When stannite-type Cu2HgGeTe4 is calculated with Boltzmann equation in r2SCAN (remark: without scattering by electrons), the anisotropy factor κ_lat(max)/κ_lat(min) at room temperature from the BTE with the r2SCAN meta-GGA is 1.25, the κ_lat along the lowest-conductivity axis (T = 300 K, r²SCAN) is 2.27 W m⁻¹ K⁻¹ and the average lattice thermal conductivity at room temperature from the Boltzmann transport equation with r2SCAN is 2.66 W m⁻¹ K⁻¹.
We ran Boltzmann equation in r2SCAN+rVV10 on InGa7As8 (F-43m) and found that its anisotropy factor κ_lat(max)/κ_lat(min) at room temperature from the BTE with the r2SCAN meta-GGA is 1.00, its lattice thermal conductivity along the least conductive direction at room temperature (BTE, r2SCAN) is 25.20 W m⁻¹ K⁻¹, its average frequency-normalised phonon linewidth at room temperature (Boltzmann transport, r2SCAN) is 0.57 % and its average lattice thermal conductivity at room temperature (r2SCAN+rVV10) is 25.2 W m⁻¹ K⁻¹.
We ran Boltzmann equation in r2SCAN+rVV10 on La5AuTe4 (I4/m) (remark: without scattering by electrons; metallic, and in good metals electrons carry most of the heat; the lattice part leaves out scattering by electrons, so may be too high) and found that its anisotropy factor κ_lat(max)/κ_lat(min) at room temperature from the BTE with the r2SCAN meta-GGA is 1.98, its lattice thermal conductivity along the least conductive direction at room temperature (BTE, r2SCAN) is 7.45 W m⁻¹ K⁻¹ and its average lattice thermal conductivity at room temperature (r2SCAN+rVV10) is 9.89 W m⁻¹ K⁻¹.
We ran Boltzmann equation in r2SCAN+rVV10 on HgIn2GeAs4 (I-42m) (remark: without scattering by electrons; metallic, and in good metals electrons carry most of the heat; the lattice part leaves out scattering by electrons, so may be too high) and found that its anisotropy factor κ_lat(max)/κ_lat(min) at room temperature from the BTE with the r2SCAN meta-GGA is 1.05, its lattice thermal conductivity along the least conductive direction at room temperature (BTE, r2SCAN) is 3.31 W m⁻¹ K⁻¹, its average lattice thermal conductivity at room temperature from the Boltzmann transport equation with r2SCAN is 3.41 W m⁻¹ K⁻¹ and its mean phonon thermal conductivity κph at room temperature and 20 nm grain size calculated using r2SCAN with van der Waals corrections is 1.17 W m⁻¹ K⁻¹.
When Cd3ZnS4 (P-43m) is calculated with Boltzmann equation in r2SCAN, the anisotropy factor κ_lat(max)/κ_lat(min) at room temperature from the BTE with the r2SCAN meta-GGA is 1.00, the lattice thermal conductivity along the least conductive direction at room temperature (BTE, r2SCAN) is 10.66 W m⁻¹ K⁻¹, the mean fractional phonon linewidth ⟨Γ/ω⟩ at room temperature from r²SCAN is 0.8 % and the average lattice thermal conductivity at room temperature from the Boltzmann transport equation with r2SCAN is 10.66 W m⁻¹ K⁻¹.
When SrAu2O4 (I41/a) is calculated with Boltzmann equation in r2SCAN, the anisotropy factor κ_lat(max)/κ_lat(min) at room temperature from the BTE with the r2SCAN meta-GGA is 1.23, the lattice thermal conductivity along the least conductive direction at room temperature (BTE, r2SCAN) is 13.68 W m⁻¹ K⁻¹, the mean fractional phonon linewidth ⟨Γ/ω⟩ at room temperature from r²SCAN is 0.9 % and the average lattice thermal conductivity at room temperature from the Boltzmann transport equation with r2SCAN is 14.73 W m⁻¹ K⁻¹.
We ran Boltzmann equation in r2SCAN on AgZnMn4Se8 (F-43m) (remark: without scattering by electrons or spins; metallic, and in good metals electrons carry most of the heat; the lattice part leaves out scattering by electrons, so may be too high) and found that its anisotropy factor κ_lat(max)/κ_lat(min) at room temperature from the BTE with the r2SCAN meta-GGA is 1.00, its lattice thermal conductivity along the least conductive direction at room temperature (BTE, r2SCAN) is 2.31 W m⁻¹ K⁻¹ and its average lattice thermal conductivity at room temperature from the Boltzmann transport equation with r2SCAN is 2.31 W m⁻¹ K⁻¹.
We ran Boltzmann equation in r2SCAN on Hf6PtC4 (Cmcm) (remark: without scattering by electrons; metallic, and in good metals electrons carry most of the heat; the lattice part leaves out scattering by electrons, so may be too high) and found that its anisotropy factor κ_lat(max)/κ_lat(min) at room temperature from the BTE with the r2SCAN meta-GGA is 2.43, its lattice thermal conductivity along the least conductive direction at room temperature (BTE, r2SCAN) is 8.40 W m⁻¹ K⁻¹ and its average lattice thermal conductivity at room temperature from the Boltzmann transport equation with r2SCAN is 13.85 W m⁻¹ K⁻¹.
When orthorhombic gadolinium aluminate is calculated with Boltzmann equation in r2SCAN (remark: without scattering by spins), the anisotropy factor κ_lat(max)/κ_lat(min) at room temperature from the BTE with the r2SCAN meta-GGA is 1.28, the κ_lat along the lowest-conductivity axis (T = 300 K, r²SCAN) is 8.60 W m⁻¹ K⁻¹ and the average lattice thermal conductivity at room temperature from the Boltzmann transport equation with r2SCAN is 9.90 W m⁻¹ K⁻¹.
When α-alumina (R-3c) is calculated with Boltzmann equation in r2SCAN, the anisotropy factor κ_lat(max)/κ_lat(min) at room temperature from the BTE with the r2SCAN meta-GGA is 1.10, the lattice thermal conductivity along the least conductive direction at room temperature (BTE, r2SCAN) is 34.67 W m⁻¹ K⁻¹, the mean fractional phonon linewidth ⟨Γ/ω⟩ at room temperature from r²SCAN is 0.7 % and the average lattice thermal conductivity at room temperature from the Boltzmann transport equation with r2SCAN is 35.85 W m⁻¹ K⁻¹. Measurements on it find a thermal conductivity of 29 W/(m K) (99% alumina).
We ran Boltzmann equation in r2SCAN on ZnBeSi2N4 (I-4) and found that its anisotropy factor κ_lat(max)/κ_lat(min) at room temperature from the BTE with the r2SCAN meta-GGA is 1.25, its lattice thermal conductivity along the least conductive direction at room temperature (BTE, r2SCAN) is 48.90 W m⁻¹ K⁻¹, its mean fractional phonon linewidth ⟨Γ/ω⟩ at room temperature from r²SCAN is 0.4 % and its average lattice thermal conductivity at room temperature from the Boltzmann transport equation with r2SCAN is 53.00 W m⁻¹ K⁻¹.
We ran Boltzmann equation in r2SCAN on Y2GaTe (Cmcm) (remark: without scattering by electrons; metallic, and in good metals electrons carry most of the heat; the lattice part leaves out scattering by electrons, so may be too high) and found that its anisotropy factor κ_lat(max)/κ_lat(min) at room temperature from the BTE with the r2SCAN meta-GGA is 2.96, its lattice thermal conductivity along the least conductive direction at room temperature (BTE, r2SCAN) is 3.61 W m⁻¹ K⁻¹ and its r2SCAN direction-averaged lattice thermal conductivity κL at room temperature is 8.27 W m⁻¹ K⁻¹.
When CdZnS2 (P-4m2) is calculated with Boltzmann equation in r2SCAN+rVV10, the anisotropy factor κ_lat(max)/κ_lat(min) at room temperature from the BTE with the r2SCAN meta-GGA is 1.12, the lattice thermal conductivity along the least conductive direction at room temperature (BTE, r2SCAN) is 12.44 W m⁻¹ K⁻¹, the mean relative phonon linewidth at room temperature (dispersion-corrected r2SCAN) is 0.9 % and the average lattice thermal conductivity at room temperature from the Boltzmann transport equation with r2SCAN is 13.48 W m⁻¹ K⁻¹.
We ran Boltzmann equation in r2SCAN on Sc2PbS (R3m) (remark: without scattering by electrons; metallic, and in good metals electrons carry most of the heat; the lattice part leaves out scattering by electrons, so may be too high) and found that its anisotropy factor κ_lat(max)/κ_lat(min) at room temperature from the BTE with the r2SCAN meta-GGA is 1.36, its lattice thermal conductivity along the least conductive direction at room temperature (BTE, r2SCAN) is 3.30 W m⁻¹ K⁻¹ and its average lattice thermal conductivity at room temperature from the Boltzmann transport equation with r2SCAN is 4.09 W m⁻¹ K⁻¹.